Simulation summary

the gas-phase ion-pair formation e⁻ + ZrCl4(py) → ZrCl4⁻ + pyridine⁺ + e⁻, py: pyridine; ωB97M-V//ωB97X-D3(BJ) (remark: not checked against measurements); thermochemical threshold energy at 0 K 8.42 eV
SiO2 on the polar faces of 4H-SiC, Si atom (bonded to 3 O at 1.61 to 1.64 Å and 1 C at 1.90 Å; 2.4 Å from the defect's centre; 1.2 Å into the amorphous SiO2 from the interface at the C face (000-1) of 4H-SiC) at interstitial C (charge -1; spin moment 1 μB; 1.8 Å into the amorphous SiO2 from the interface at the C face (000-1) of 4H-SiC) in a stack; r2SCAN ΔSCF on HSE06 geometries (remark: atoms' shifts narrowly missed their lab check; one small model of the interface; the mean of any spin-split line; the frozen core made Si's shifts 12% too large in test molecules); core-level Si 2p binding-energy shift (relative to the same atom without the defect) -1.16 eV